Computed values

According to DFT (r2SCAN), CaPtAl in Pbcm, orthorhombic has an elastic constant (C11) of 102 GPa, an elastic constant (C12) of 68.3 GPa, an elastic constant (C13) of 36.9 GPa, an elastic constant (C22) of 136 GPa, an elastic constant (C23) of 78.3 GPa and an elastic constant (C33) of 134 GPa.
At the DFT (r2SCAN) level, Nb2Mn3Ru in P63/mmc, hexagonal shows an elastic constant (C11) of 261 GPa, an elastic constant (C12) of 105 GPa, an elastic constant (C13) of 97.0 GPa, an elastic constant (C33) of 305 GPa and an elastic constant (C44) of 97.5 GPa.
According to DFT (r2SCAN), Ag3Al4 in C2/m, monoclinic has an elastic constant (C46) of 9.6 GPa.
At the DFT (r2SCAN) level, Mg2Au4ZnIn in R-3m, rhombohedral shows an elastic constant (C11) of 158 GPa, an elastic constant (C12) of 86.2 GPa, an elastic constant (C13) of 71.8 GPa, an elastic constant (C33) of 149 GPa, an elastic constant (C44) of 18.3 GPa and an elastic constant (C14) of -21.5 GPa.
At the r2SCAN+rVV10 level, La6OsI10 in P-1, triclinic shows an elastic constant (C11) of 35.3 GPa, an elastic constant (C12) of 9.2 GPa, an elastic constant (C13) of 7.4 GPa, an elastic constant (C22) of 37.9 GPa, an elastic constant (C23) of 9.4 GPa and an elastic constant (C33) of 30.3 GPa.
According to DFT (r2SCAN), CuSnTeO6 in C2/c, monoclinic has an elastic constant (C44) of 27.1 GPa, an elastic constant (C55) of 31.3 GPa, an elastic constant (C66) of 72.5 GPa, an elastic constant (C15) of -21.3 GPa, an elastic constant (C25) of 2.4 GPa and an elastic constant (C35) of 0.4 GPa.
At the DFT (r2SCAN) level, Mg3Nb2O8 in C2/m, monoclinic shows an elastic constant (C11) of 230 GPa, an elastic constant (C12) of 92.5 GPa, an elastic constant (C13) of 92.1 GPa, an elastic constant (C22) of 204 GPa, an elastic constant (C23) of 55.6 GPa and an elastic constant (C33) of 169 GPa.
According to DFT (r2SCAN), La2TiPd3Ge4 in P-4m2, tetragonal has an elastic constant (C11) of 160 GPa, an elastic constant (C12) of 78.9 GPa, an elastic constant (C13) of 93.7 GPa, an elastic constant (C33) of 152 GPa, an elastic constant (C44) of 48.8 GPa and an elastic constant (C66) of 36.9 GPa.
According to DFT (r2SCAN), Mo3Cr3Ge2 in Pmm2, orthorhombic has an elastic constant (C11) of 366 GPa, an elastic constant (C12) of 81.3 GPa, an elastic constant (C13) of 76.5 GPa, an elastic constant (C22) of 326 GPa, an elastic constant (C23) of 80.8 GPa and an elastic constant (C33) of 318 GPa.
According to DFT (r2SCAN), Y2CrO6 in C2/c, monoclinic has an elastic constant (C46) of 11.2 GPa.
According to DFT (r2SCAN), Li2MgIn in Fm-3m, cubic has an elastic constant (C11) of 45.7 GPa, an elastic constant (C12) of 27.1 GPa and an elastic constant (C44) of 45.4 GPa.
At the r2SCAN+U level, CaNi2O4 in C2/c, monoclinic shows an elastic constant (C11) of 94.5 GPa, an elastic constant (C12) of 115 GPa, an elastic constant (C13) of 113 GPa, an elastic constant (C22) of 233 GPa, an elastic constant (C23) of 164 GPa and an elastic constant (C33) of 189 GPa.
According to DFT (r2SCAN), BaSr2Ga4 in Immm, orthorhombic has an elastic constant (C11) of 74.4 GPa, an elastic constant (C12) of 19.1 GPa, an elastic constant (C13) of 20.2 GPa, an elastic constant (C22) of 61.5 GPa, an elastic constant (C23) of 27.9 GPa and an elastic constant (C33) of 50.9 GPa.
According to DFT (r2SCAN), Ba2CuF6 in Cmce, orthorhombic has an elastic constant (C11) of 87.8 GPa, an elastic constant (C12) of 50.4 GPa, an elastic constant (C13) of 45.4 GPa, an elastic constant (C22) of 92.4 GPa, an elastic constant (C23) of 45.0 GPa and an elastic constant (C33) of 66.3 GPa.
According to r2SCAN+rVV10, BaSnOS in Pbcm, orthorhombic has an elastic constant (C44) of 22.3 GPa, an elastic constant (C55) of 2.7 GPa and an elastic constant (C66) of 12.0 GPa.
At the r2SCAN+rVV10 level, K2CuP3S9 in P21/c, monoclinic shows an elastic constant (C46) of -0.7 GPa.